First-principles data

Q: What does SCAN give for ordered GaP0.125As0.875 (space group Cm, No. 8)?
A: The CBM effective mass is 0.03 m_e.

Q: What does DFT-r2SCAN give for MgLa2O4 (space group I4/mmm, No. 139) (+0.8% equibiaxial strain in (001))?
A: The CBM effective mass is 0.57 m_e.

Q: What does DFT-PBE give for ordered Ta1.5Nb0.5O5 (space group Pm, No. 6) (shear strain of +3% between the [100] and [010] directions)?
A: The CBM effective mass is 0.66 m_e.

Task: estimate the DFT-PBEsol result for monoclinic NaOH (+2% equibiaxial strain in (001)).
Answer: CBM effective mass 0.46 m_e

Task: estimate the DFT (LDA) result for Zn3In2Si3N8 (space group Pm, No. 6).
Answer: CBM effective mass 0.25 m_e

Task: estimate the TPSS result for KSbS2 (space group R-3m, No. 166).
Answer: CBM effective mass 0.25 m_e

Task: estimate the DFT-PBE result for GaAl2Sb3 (space group P3m1, No. 156).
Answer: CBM effective mass 0.03 m_e

Q: What does DFT-PBEsol give for Li2Cu2NCl (space group Immm, No. 71) (remark: doubtful)?
A: The CBM effective mass is 0.42 m_e.

Q: What does DFT-PBEsol give for Pb3HfTi2O9 (space group Cmmm, No. 65)?
A: The CBM effective mass is 0.71 m_e.

Q: What does DFT-PBE give for willemite-II Si3N4 (shear strain of +3.38% between the [001] and [110] directions)?
A: The CBM effective mass is 0.79 m_e.
When Si3N4 (amorphous) is measured, the electron mass is 0.5 m_e (film, approximate value).

Task: estimate the DFT-PBE result for zinc-blende AlAs (uniaxially strained by +1.2% along [001]).
Answer: CBM effective mass 0.33 m_e
When unstrained AlAs (F-43m) is measured, the electron mass is 0.71 m_e (density-of-states, X minimum).

Q: What does DFT-r2SCAN give for La2LuAlO6 (space group C2/m, No. 12) (uniaxially strained by -1.2% along [010])?
A: The CBM effective mass is 1.10 m_e.